DFT results

As$_{5}$BiLa$_{6}$ (C2/m, no. 12)
functional: r²SCAN+rVV10
field gradient Vzz (Bi): 0.88 ×10²¹ V/m²
field gradient's asymmetry (Bi): 0.42
quadrupole coupling size (Bi): 9.00 MHz
highest NQR line (Bi): 1.48 MHz

Ca$_{4}$GaP (P4/mmm, no. 123)
functional: r²SCAN
reflectance (450 nm): 31 %
reflectance (550 nm): 29 %
reflectance (633 nm): 29 %
reflectance (650 nm): 31 %

LaRuSc$_{2}$ (P4/mmm, no. 123)
functional: r²SCAN
mean Bader charge (La): -0.24 e
mean Bader charge (Sc): 1.27 e
mean Bader charge (Ru): -2.30 e

Br$_{4}$InK$_{2}$Na (P2/m, no. 10)
functional: r²SCAN+rVV10
theoretical band gap: 3.13 eV